First-principles data

Q: What does DFT (PBEsol) give for hexagonal Mg2RhAl3 intermetallic (P63/mmc)?
A: The formation energy is -0.42 eV/atom.

Q: What does r2SCAN meta-GGA give for trigonal calcium magnesium phosphide (CaMg2P2) (P-3m1)?
A: The hole mass (harmonic mean over directions) is 0.376 m_e, the shear modulus (Hill average) is 46.27 GPa, the Young's modulus (Hill average) is 111.2 GPa, the elastic constant C11 is 128.2 GPa and the elastic constant C12 is 40.37 GPa.

Task: estimate the DFT-LDA result for AgBiCl6Cs2 double perovskite (remark: doubtful: it includes the strain energy of another functional's geometry).
Answer: formation energy -1.50 eV/atom

Task: estimate the r2SCAN meta-GGA result for Cd2ScGe (P4/mmm) (on the lattice of Mg2ScGe).
Answer: phonon-limited resistivity at 300 K 10.8 μΩ cm

Q: What does DFT-LDA give for rhombohedral InZn2 intermetallic (R-3m)?
A: The formation energy is 0.32 eV/atom.

Task: estimate the BEEF-vdW result for Ti4C3 (R3m) (on the lattice of Mo4C3).
Answer: density of states within about 0.2 eV of the Fermi level 0.469 states/eV per atom

Task: estimate the DFT-LDA result for hexagonal InCu intermetallic (P63/mmc).
Answer: lowest optical phonon at the zone centre (negative if imaginary) 108.9 cm⁻¹

Q: What does vdW-DF2 give for CaMg2Ni2 (I4/mmm)?
A: The volume is 19.9 Å³/atom.

Q: What does DFT (PBEsol) give for K2NiF4-type Rb2MgF4 (I4/mmm) (+3% uniaxial strain along [100], other dimensions held)?
A: The lowest optical phonon at the zone centre (negative if imaginary) is 76.00 cm⁻¹.

Q: What does DFT-LDA give for trigonal Hf2Se3Te3Ti (P3m1) (remark: doubtful: it includes the strain energy of another functional's geometry)?
A: The formation energy is -1.02 eV/atom.

Task: estimate the DFT-LDA result for rhombohedral calcium cadmium oxide (CaCdO2) (R-3m).
Answer: lowest optical phonon at the zone centre (negative if imaginary) 136.6 cm⁻¹

Q: What does HSE06 hybrid DFT give for rhombohedral Cl6GeNa2Sn (R3)?
A: The calculated band gap is 4.78 eV.

Q: What does r2SCAN meta-GGA give for quaternary Heusler CoMnNiSn (+1% biaxial strain in the (001) plane, other dimensions held)?
A: The lowest optical phonon at the zone centre (negative if imaginary) is 185.6 cm⁻¹.

Q: What does DFT-LDA give for tetragonal cobalt silicide (CoSi2) (I4/mcm)?
A: The formation energy is -0.50 eV/atom.
Measurements on CoSi2 (Fm-3m) find a formation enthalpy of -24.6 kcal/mol (298 K).

Task: estimate the DFT (PBEsol) result for orthorhombic AsInO4 (Cmcm).
Answer: bulk modulus 76 GPa

Q: What does r2SCAN meta-GGA give for C11b PdTi2 (-1.5% biaxial strain in the (110) plane)?
A: The density of states within about 0.2 eV of the Fermi level is 0.561 states/eV per atom, the mean Fermi velocity is 4.590 10⁵ m/s, the energy relative to the unstrained cell is 5.300 meV/atom and the mean in-plane stress, positive in tension is -3.795 GPa.

Task: estimate the HSE06 hybrid DFT result for tetragonal Ta3NbW2Zn2 intermetallic (I4mm).
Answer: volume 16.5 Å³/atom

Task: estimate the r2SCAN+D4 result for triclinic Cl3HHg (P-1).
Answer: lowest optical phonon at the zone centre (negative if imaginary) 19.21 cm⁻¹, mean electronic relative permittivity 2.951 and long-wavelength refractive index (mean over directions) 1.718

Q: What does r2SCAN meta-GGA give for trigonal scandium aluminum nitride (ScAl2N3) (P3m1) (at 12 GPa)?
A: The lowest optical phonon at the zone centre (negative if imaginary) is 109.3 cm⁻¹.

Task: estimate the HSE06 hybrid DFT result for orthorhombic Cd2Hg2SSeTe2 (Cmm2).
Answer: calculated band gap 0.58 eV

Task: estimate the r2SCAN meta-GGA result for trigonal CdO6SeSn (P312).
Answer: volume 12.1 Å³/atom

Q: What does MACE-MPA-0 (machine-learned potential) give for tetragonal yttrium scandium indium nitride (YSc2InN4) (I-4m2) (-1.6% biaxial strain in the (001) plane)?
A: The energy relative to the unstrained cell is 7.669 meV/atom and the mean in-plane stress, positive in tension is -6.200 GPa.

Q: What does AFQMC give for triclinic CsH2RbSe2 (P1)?
A: The cohesive energy is 2.765 eV/atom.

Q: What does mBEEF give for orthorhombic Ag4BaGe2Si2Sr (Amm2)?
A: The density of states within about 0.2 eV of the Fermi level is 0.320 states/eV per atom.

Task: estimate the DFT (PBEsol) result for TlNbO4 (P2/c).
Answer: lowest optical phonon at the zone centre (negative if imaginary) 81.78 cm⁻¹, mean electronic relative permittivity 6.573 and long-wavelength refractive index (mean over directions) 2.564

Task: estimate the MACE-MPA-0 (machine-learned potential) result for triclinic barium strontium aluminum oxide (BaSrAl4O8) (P1).
Answer: shear modulus (Hill average) 38.02 GPa, Young's modulus (Hill average) 97.95 GPa, highest zone-centre vibration of the computed cell 894.4 cm⁻¹, Poisson's ratio (Hill average) 0.288, longitudinal speed of sound in a polycrystal 5.912 km/s and transverse speed of sound in a polycrystal 3.225 km/s

Q: What does PET-OMat-S (machine-learned potential) give for Be2SnGeAs4 (I-4) (-1% biaxial strain in the (001) plane)?
A: The energy relative to the unstrained cell is 1.571 meV/atom and the mean in-plane stress, positive in tension is -1.193 GPa.

Task: estimate the DSH result for trigonal BaHPZn (P3m1).
Answer: calculated smallest direct gap 2.568 eV

Task: estimate the r2SCAN meta-GGA result for monoclinic BaSr3Au4Sn2 intermetallic (C2).
Answer: density of states within about 0.4 eV of the Fermi level 0.310 states/eV per atom, highest zone-centre vibration of the computed cell 132.3 cm⁻¹ and energy of mixing from Ba2Au2Sn and Sr2Au2Sn in the Immm structure 6.964 meV/atom

Task: estimate the PBEsol+D3(BJ) result for monoclinic Mg4S2SeTe (Pm).
Answer: calculated band gap 2.16 eV

Q: What does rVV10 give for rhombohedral S3Sb2 (R-3m)?
A: The calculated band gap is 0.24 eV.
In the lab, S3Sb2 (Pnma) shows a band gap of 1.7 eV (0 K).

Q: What does EV93 give for KLiCu2Br4 (I222) (+1% uniaxial strain along [010])?
A: The calculated smallest direct gap is 2.968 eV.